DFT results

When P substituting for C in Al2CS in R3m (1 in 16) is calculated with DFT-PBE, the lattice constant a is 3.478 Å, the lattice constant c is 18.25 Å, the mean distance from the doped site to its 4 nearest neighbours is 2.338 Å and the change in volume per atom is 1.298 %.

When Cl substituting for Se (site 2 of 2) in Mo2SeTe3 in P3m1 (12.5% Cl) is calculated with rVV10, the lattice constant a is 3.541 Å, the lattice constant c is 27.84 Å, the mean distance from the doped site to its 3 nearest neighbours is 2.593 Å and the change in volume per atom is 0.005 %.

We ran DFT-PBEsol on an aluminum dopant on a silicon site (site 2 of 2) in monoclinic GeSi₂N₄ in Cc (1 in 8) and found that its lattice constant a is 6.553 Å, its lattice constant b is 9.388 Å, its lattice constant c is 5.711 Å, its mean distance from the doped site to its 4 nearest neighbours is 1.879 Å and its change in volume per atom is 1.485 %.

We ran DFT-PBEsol on TiTaGe2Si2 in F222 and found that its lattice constant a is 4.884 Å, its lattice constant b is 8.427 Å, its lattice constant c is 8.661 Å, its density is 8.017 g/cm³, its mean distance to the nearest neighbour is 2.569 Å and its shortest distance between two atoms is 2.554 Å.

When Cl substituting for O (next to 1 Ga and 2 Ge) in Ga2Al2GeO8 in C2/m (1 in 16) is calculated with DFT-r2SCAN, the lattice constant a is 11.94 Å, the lattice constant b is 2.997 Å, the lattice constant c is 9.559 Å, the mean distance from the doped site to its 3 nearest neighbours is 2.501 Å and the change in volume per atom is 4.437 %.

When an aluminum dopant on a cadmium site (site 1 of 3) in trigonal BeCd₃Zn₂S₆ in P3m1 (1 in 9) is calculated with DFT-r2SCAN, the lattice constant a is 3.890 Å, the lattice constant c is 19.61 Å, the mean distance from the doped site to its 4 nearest neighbours is 2.273 Å and the change in volume per atom is -0.500 %.

When trigonal ordered Sn₀.₂₅Ge₀.₇₅ in P3m1 is calculated with DFT-PBEsol, the lattice constant a is 4.160 Å and the lattice constant c is 20.63 Å.

When rhombohedral AuCu₃OS in R3m is calculated with DFT-PBE, the lattice constant a is 6.561 Å, the lattice constant c is 8.488 Å, the density is 6.858 g/cm³, the mean distance to the nearest neighbour is 1.952 Å and the shortest distance between two atoms is 1.871 Å.